Task: estimate the transition-state theory on ωB97M-V//r2SCAN+rVV10 result for bis(ethylcyclopentadienyl)ruthenium adsorbed on a full inhibitor layer of methanesulfonic acid (bound by MeSO3H + OH* → CH3SO3* + H2O; 3.4 per nm²) on amorphous SiO₂ surface with an OH density of 4.1 nm⁻² (surface cell area 1.45 nm², p = 10 Pa) (remark: not checked against measurements; one patch of a glass that a learned potential made; the slab has a lower form; with estimated vibrations).
Answer: log10(equilibrium coverage) of the molecularly adsorbed species at 250 °C, as a fraction of sites and with reactions neglected -6.8